Calculated properties

Compound	Space group	System	Functional	Remark	Highest phonon wavenumber at q = 0 (without LO–TO splitting) [1/cm]
Ca2CuNi2	Immm	-	DFT (PBEsol)	without LO-TO splitting	235
AlCu	Pnma	on the lattice of AuAl	r2SCAN meta-GGA	without LO-TO splitting	250
Li2STe3Tl2	C2	+0.5% biaxial strain in the (001) plane	DFT (PBEsol)	without LO-TO splitting	387
AlB3P2Sb2	Cmm2	-	r2SCAN meta-GGA	without LO-TO splitting	632
NbPt2	Immm	-	DFT (PBEsol)	without LO-TO splitting	200
In3GaN2SbP	Cm	-	PET-OMAD-S (machine-learned potential)	without LO-TO splitting	526
Br4KPdRb	Pmmm	-	DFT (PBEsol)	without LO-TO splitting	257
CdI6InRb	P312	-	DFT (PBEsol)	without LO-TO splitting	148
BrI3Sn	P21	at 2 GPa	HSE06+D3(BJ)	doubtful; without LO-TO splitting	270
Ag4Au3Bi4Cu	I-42m	on the lattice of Ag4CuAu3Sb4	MACE-MPA-0 (machine-learned potential)	without LO-TO splitting	140
ordered VW0.5Mo0.5	Fm-3m	at 6 GPa	HSEsol	without LO-TO splitting	320
Cd2Cu4S3Se3	P3m1	-	r2SCAN meta-GGA	without LO-TO splitting	298
As2BrCClSr2	Cm	-0.5% uniaxial strain along [010]	r2SCAN meta-GGA	without LO-TO splitting	1120
CdZrSeO6	P312	-	HSE06 hybrid DFT	without LO-TO splitting	718
F6HHfNa	P1	-	DFT (PBEsol)	without LO-TO splitting	1700
Rb2NaRhF6	Fm-3m	-	PET-OMat-S+D3(BJ) (machine-learned potential)	without LO-TO splitting	529
Au2Nb	P6/mmm	at 12 GPa	DFT (PBEsol)	without LO-TO splitting	197
ordered TiS0.25Te1.75	P3m1	on the lattice of Mo4STe7	rVV10	without LO-TO splitting	347
Ag2LiSbTe4	I-42m	-	r2SCAN meta-GGA	without LO-TO splitting	286
BeCdSe2	Cm	-1.5% biaxial strain in the (010) plane	DFT (PBEsol)	without LO-TO splitting	519
FeMn5	Cmmm	-	SevenNet-0 (machine-learned potential)	without LO-TO splitting	274
AgCaPSr	F-43m	-	AM05	without LO-TO splitting	162
ordered Hg0.5Zn0.5S	Pna21	-1% biaxial strain in the (001) plane	r2SCAN meta-GGA	without LO-TO splitting	328
Fe2RhTa	I4/mmm	-	HSEsol	doubtful: it relaxed to a cell whose proportions differ from the given one's by over 8%; without LO-TO splitting	280
Ag3BaPb	I4mm	-	HISS	without LO-TO splitting	140
Ga3Os	P42/mnm	-	r2SCAN meta-GGA	without LO-TO splitting	308
EuAgSF	P4/nmm	-	r2SCAN meta-GGA	without LO-TO splitting	298
CsSbZn	P-6m2	-	DFT (PBEsol)	without LO-TO splitting	200
Ba2S5Zn3	Cmmm	-	DFT (PBEsol)	without LO-TO splitting	337
BaO8PdV2	P-3	+2% biaxial strain in the (11-20) plane	r2SCAN meta-GGA	without LO-TO splitting	938
AsPV	C2/m	-	r2SCAN meta-GGA	without LO-TO splitting	391
BiLuO3	R3c	-	DFT (PBEsol)	without LO-TO splitting	610